Calculated properties

| compound | system | method | remark | +1/0 CTL referenced to the VBM of amorphous In₂O₃ [eV] | EC − Et (+1/0, a-In₂O₃) [eV] | +1/0 CTL referenced to the VBM of amorphous HfO₂ [eV] | EC − Et (+1/0, a-HfO₂) [eV] | 0/-2 CTL referenced to the VBM of amorphous In₂O₃ [eV] | EC − Et (0/-2, a-In₂O₃) [eV] |
|---|---|---|---|---|---|---|---|---|---|
| extra O atom at an interstitial site near the amorphous HfO₂/amorphous In₂O₃ interface | depth 0.0 Å in a-HfO₂ from interface 1, q = +2: 1 Hf and 2 O neighbours, q = -2: 2 Hf and 1 In neighbours | HSE06 | one site in one model; this method missed its lab check | 1.01 | 1.03 | 1.30 | 4.25 | 1.86 | 0.18 |